Task: estimate the PW91 result for Mg₂La₁₂InPb [P1].
Answer: E_form -0.15 eV/atom

Q: What does DFT-PBE give for Bi substituting for Pb in tetragonal PbTiO3 [P4mm] (1 in 6) (remark: doubtful: it includes the strain energy of another functional's geometry)?
A: The substitution energy is 1.62 eV.

Q: What does DFT-PBEsol give for Lu₂InSbO₆ [R3]?
A: The atomic volume is 13.7 Å^3/atom.

Task: estimate the DFT-PBEsol result for Si₄C₃Ge [P4̄m2].
Answer: DOS within ~0.4 eV of E_F 0.173 states/eV per atom

Task: estimate the vdW-DF-C09 result for a (112̄0)-oriented surface of WAlN₂ [P3m1] (4.5 Å slab).
Answer: E_vac − E_F 3.47 eV

Task: estimate the PBE+D3(BJ) result for the (100) surface of monoclinic InGaO3 [C2/m] (12.7 Å film).
Answer: calculated minimum direct energy gap 1.817 eV
In the lab, bulk InGaO3 (β-Ga2O3 type, C2/m) shows a band gap of 3.3 eV (approximate).

Q: What does DFT-PBE give for the (11-20) surface of SnSi2Ge3 [P3m1] (8.1 Å film, hydrogen-capped)?
A: The calculated minimum direct energy gap is 1.181 eV.

Q: What does r2SCAN+rVV10 give for ThRu2Ge2 [I4/mmm]?
A: The E_form is -0.75 eV/atom.

Task: estimate the LAK result for Sb_Sn in SrSnP [P4/nmm] (Sb doping level: 25%) (remark: doubtful).
Answer: DOS within ~0.4 eV of E_F 0.233 states/eV per atom

Q: What does PET-OMat-S (machine-learned potential) give for Na₂In₃Sn₃ [Pmmm]?
A: The atomic volume is 26.6 Å^3/atom.

Q: What does DFT (r2SCAN) give for a (100)-oriented surface of YNi₂Si₂ [I4/mmm] (4.0 Å slab) (remark: doubtful: it includes the strain energy of another functional's geometry)?
A: The surface energy γ is 1.88 J/m².

Task: estimate the DFT-PBE result for a (110)-oriented surface of L10 iron palladium [P4/mmm] (9.4 Å slab).
Answer: DOS within ~0.2 eV of E_F 0.870 states/eV per atom, spin polarisation in the vicinity of the Fermi level -59.34 % and largest on-site spin moment 3.135 μB

Q: What does PBE+D3(BJ) give for the (0001) surface of hexagonal Na3P [P63/mmc] (13.3 Å film)?
A: The calculated energy band gap is 0.46 eV.

Q: What does vdW-DF-cx give for a (010)-oriented surface of Mg₂Be₄P₃N [Cm] (3.5 Å slab)?
A: The CBM depth below vacuum is 2.88 eV.

Q: What does revPBE give for ordered Ta₀.₅Nb₀.₅WS₄ [P1] (remark: doubtful: it includes the strain energy of another functional's geometry)?
A: The energy relative to the composition-weighted average of TaWS₄ and NbWS₄ in their Cm forms is -0.573 meV atom⁻¹.

Task: estimate the rev-vdW-DF2 result for BP [P63/mmc].
Answer: a-axis length 3.210 Å, unit-cell edge length c 7.101 Å, volumetric mass density 2.190 g/cm^3, average nearest-neighbor distance 1.853 Å and mean interlayer distance 3.551 Å
In the lab, BP (cubic, F-43m) shows a density of 2.97 g/cm³.